Simulation summary

Compound  Symmetry  Case  Functional  Remark  Result
ordered Cs0.5Na0.5Cl  R-3m  under biaxial strain of +1.5% in the (0001) plane  PET-OMAD-S (machine-learned potential)  -  energy relative to the unstrained cell 0.980 meV/atom; mean in-plane stress, positive in tension 0.345 GPa
ordered In0.5Ga0.5Te  P-6m2  -  r²SCAN+D3(BJ)  doubtful: it includes the strain energy of another functional's geometry  formation energy -0.42 eV/atom
TiNbInC  P63mc  -  SevenNet-0 (machine-learned potential)  -  elastic constant C44 45.74 GPa
GeSe2  P63/mmc  -  rev-vdW-DF2  -  volume 22.0 Å³/atom
CsCl-type ScAg  -  -  revPBE  -  density of states within about 0.2 eV of the Fermi level 0.867 states/eV per atom
Ba2AlNbO6  Fm-3m  -  GGA-PBEsol  -  transverse speed of sound in a polycrystal 3.996 km/s; elastic Debye temperature 568.1 K
BaPbZr2O6  P4/mmm  under uniaxial strain of -3% in the [110] direction  DFT-LDA  doubtful  hole mass (harmonic mean over directions) 1.450 m_e; energy relative to the unstrained cell 9.409 meV/atom
TaWTe4  -  ultrathin sheet  PET-MAD-S 1.6 (machine-learned potential)  -  formation energy -0.25 eV/atom